Calculated properties

DFT-PBE predicts that fcc LaH3 (-1% uniaxial deformation along [110]) has a volume of 10.8 Å³/atom.

MACE-MPA-0 (machine-learned potential) gives Ti4Si3Ge (P2/m) (remark: doubtful) a bulk modulus of 121 GPa.

DFT-PBEsol predicts that Ga5AlN6 (P3m1) has a calculated band gap of 1.99 eV.

PET-OMAD-S+D3(BJ) (machine-learned potential) gives B6P5N (Cm) (+1.5% [100]/[010] shear strain) an energy relative to the unstrained cell of 1.224 meV/atom and a shear stress of 2.526 GPa.

DFT-r2SCAN predicts that WNi2Al (Fm-3m) has a density of states within about 0.2 eV of the Fermi level of 0.587 states/eV per atom, a mean Fermi velocity of 4.265 10⁵ m/s, a shear modulus (Hill average) of 58.41 GPa, a Young's modulus (Hill average) of 161.6 GPa, an elastic constant C11 of 256.1 GPa and an elastic constant C12 of 218.0 GPa.

DFT-PBE predicts that SiGe (R3m) (+1% biaxial strain parallel to (11-20)) has a volume of 22.5 Å³/atom.

DFT-PBE gives CaSnO3 (Pm-3m) (on the lattice of SrSnO3) a calculated smallest direct gap of 1.879 eV.

PET-OMat-S (machine-learned potential) gives Pd5TlAs (P4/mmm) (+2% uniaxial deformation along [100]) an energy relative to the unstrained cell of 1.914 meV/atom and a uniaxial stress, positive in tension of 1.785 GPa.

DFT-PBEsol predicts that La (Im-3m) has a density of states within about 0.2 eV of the Fermi level of 2.968 states/eV per atom and a mean Fermi velocity of 2.818 10⁵ m/s.

GFN1-xTB (tight binding) gives In4P2AsSb (P-4m2) (+1.5% biaxial strain parallel to (001)) (remark: without LO-TO splitting) a highest zone-center phonon frequency of 323 cm-1.

DFT-r2SCAN gives cubic Cs3AlF6 (uniaxial [111] strain of +2%, laterally clamped) a static dielectric constant of 10.2.

MEAM (force field) gives Fe3CoMn3 (Cm) (-0.5% biaxial strain parallel to (100)) a volume of 11.8 Å³/atom.

DFT-PBEsol predicts that Fe4Co3Pd (Im-3m) has a net magnetic moment of 2.04 μB/atom.

DFT-r2SCAN gives Sn3Ge2 (P4/mbm) (uniaxial [110] strain of +1%, laterally clamped) a density of states within about 0.2 eV of the Fermi level of 0.432 states/eV per atom, an energy relative to the unstrained cell of 0.318 meV/atom and a uniaxial stress, positive in tension of 0.624 GPa.

TPSS predicts that YScIn2N4 (Pmmm) (+1% uniaxial deformation along [001]) (remark: doubtful: the gap is so narrow that the bands may be crossed or inverted) has a calculated smallest direct gap of 0.018 eV.

DFT-PBEsol predicts that vacancy-ordered double perovskite Rb2SnCl6 (Fm-3m) has a bulk modulus of 13 GPa.